DFT results

Compound, Symmetry, System, Theory, Remark, Result, measured
PtU(001) surface, Cmcm, 4.0-Å-thick slab, DFT-LDA, -, density of states within about 0.2 eV of the Fermi energy 3.175 states/eV per atom; spin polarization near the Fermi level 49.33 %; maximum local spin moment 1.530 μ_B, -
Cu2HfP2, P-3m1, "(11-20) surface, 9.4 Å film", HSE06 hybrid DFT, doubtful: it includes the strain energy of another functional's geometry, surface energy σ 1.22 J/m2, -
ordered GaAs0.5Sb0.5, I-42d, -, GW (G₀W₀@r²SCAN), -, theoretical minimum direct band gap 1.167 eV, "GaAs0.5Sb0.5 (alloy, F-43m): band gap = 0.81 eV"
Al8Si, I4/mmm, "point defect Cd_Al (next to 10 Al and 2 Si), 1 out of 64", r²SCAN+SOC, -, density of states within about 0.4 eV of the Fermi energy 0.380 states/eV per atom, -
In6Se3S2, C2/m, "neutral point defect S_i, relative to the pure elements, supercell of 33 atoms", HSE06 hybrid DFT, doubtful: it includes the strain energy of another functional's geometry, E_form 0.12 eV, -
Ag3Rb2CsAsP, R3m, -, GGA-PBEsol, -, electron band mass 0.30 m_0, -
Ce4B3C5, Pmm2, -, GGA-PBEsol, -, atomic volume 12.8 Å³ per atom, -
chalcopyrite GaCuS2, -, "point defect Ti_Ga, dopant: Ti, 10%", GGA-PBEsol, -, total spin moment ms of the cell 1 μ_B; maximum local spin moment 0.706 μ_B, -
K2TiFeO6, P4mm, "Pb substituting for Ti, 1 in 4", PBEsol+DMFT, -, maximum dynamically screened moment of a d shell in the paramagnetic state 2.689 μ_B; highest instantaneous on-site magnetic moment of the d electrons 3.005 μ_B, -
Fe4MnB2P, Fmmm, "point defect Ni_Mn, 1 out of 4", GGA-PBEsol, -, energy of substitution 0.08 eV, -
L10 PtNi, P4/mmm, "substitutional vanadium impurity at the platinum site, 1 out of 16", r²SCAN+rVV10, doubtful, density of states within about 0.4 eV of the Fermi energy 1.012 states/eV per atom; spin polarization near the Fermi level -57.56 %; total spin moment ms of the cell 16.52 μ_B; maximum local spin moment 1.528 μ_B, -
Hf2ZrTiTe8, C2/m, "sheet, 2 layers", HSE03, -, theoretical VBM–CBM gap 0.00 eV, -
MnHfSb2, P-3m1, -, GGA-PBEsol, -, a 3.962 Å; c lattice constant 6.292 Å; crystallographic density Dx 9.259 g/cc; average nearest-neighbor distance 2.728 Å; minimum nearest-neighbour distance 2.675 Å, -
Sn4Cu2Ni(001) surface, C2/m, 15.4-Å-thick slab, r²SCAN+rVV10, -, E_vac − EF 4.25 eV, -
Sc5GeS5, C2/m, "point defect Se_S (site 2 of 3), 1 out of 20", HSE06 hybrid DFT, -, density of states within about 0.4 eV of the Fermi energy 0.184 states/eV per atom, -
K2P3, Fddd, "neutral point defect Va_P (site 1 of 2), 40-atom supercell", r²SCAN+D4, -, total spin moment ms of the cell 1 μ_B; maximum local spin moment 0.169 μ_B, -
stannite CdCu2GeSe4, -, "point defect Mg_Cu, 1 out of 8", HSE06 hybrid DFT, doubtful, theoretical largest Eg near the Fermi energy 0.715 eV, "undoped CdCu2GeSe4 (α, stannite type, I-42m): band gap = 1.29 eV"
In4NP2As(010) surface, Cm, 6.0-Å-thick slab, r2SCAN meta-GGA, -, ionization potential 5.24 eV, -
1T-TiTe2, -, "point defect Sb_Ti, 1 out of 9", rVV10, -, energy of substitution 2.34 eV, -
ZnCoMn2, P4mm, -, MACE-MPA-0 (machine-learned potential), -, Hill shear modulus 60.31 GPa; Young's modulus (Voigt–Reuss–Hill average) 151.8 GPa; elastic constant C11 133.1 GPa; elastic constant C12 89.10 GPa; elastic constant C13 90.15 GPa; elastic constant C33 136.2 GPa, -
Bi4SrBa3O10, Pmc2_1, -, HSE06 hybrid DFT, -, theoretical VBM–CBM gap 3.28 eV, -
InGaS2Se, Cm, "Br substituting for S (next to 1 Ga and 2 In), 1 in 12", HSE06 hybrid DFT, -, energy of substitution 1.60 eV, -
2H-WTe2, P63/mmc, "Sc substituting for W, 1 in 8", DFT-LDA, doubtful, total spin moment ms of the cell 0.002 μ_B; maximum local spin moment 0.000 μ_B, -
GaZnAg2Ca4, R-3m, -, HSE06 hybrid DFT, -, density of states within about 0.2 eV of the Fermi energy 0.429 states/eV per atom, -
Al2CuNiLa(100) surface, P4/nmm, 4.2-Å-thick slab, HSE06 hybrid DFT, doubtful, density of states within about 0.2 eV of the Fermi energy 0.661 states/eV per atom, -
Zn2MgSeTe2, P3m1, "point defect As_Te (next to 3 Mg and 1 Zn), 1 out of 18", DFT-LDA, -, theoretical largest Eg near the Fermi energy 0.347 eV; theoretical E_gap (HOMO-LUMO) 0.000 eV, -
wolframite-type WMgO4, -, "point defect As_O (next to 1 W), 1 out of 16", r²SCAN+D3(BJ), -, energy of substitution 7.88 eV, -
MnRb2Se2, Ibam, "point defect Fe_Mn, 1 out of 6", GGA-PBEsol, not the ground state, total spin moment ms of the cell 29 μ_B; maximum local spin moment 4.228 μ_B, -
Mo2W4Ta3, P-3m1, -, WC, doubtful: it includes the strain energy of another functional's geometry, enthalpy of formation -0.08 eV per atom, -
Zr2Hf2C3O, R-3m, "neutral point defect Va_Hf, 32-atom supercell", r2SCAN meta-GGA, -, density of states within about 0.4 eV of the Fermi energy 0.165 states/eV per atom, -
InGa6P7, R3, -, MACE-MPA-0 (machine-learned potential), -, bulk elastic modulus 79 GPa, -
Heusler NbCo2Al, Fm-3m, "Pb substituting for Co, 1 in 16", SevenNet-0 (machine-learned potential), -, energy of substitution 2.57 eV, -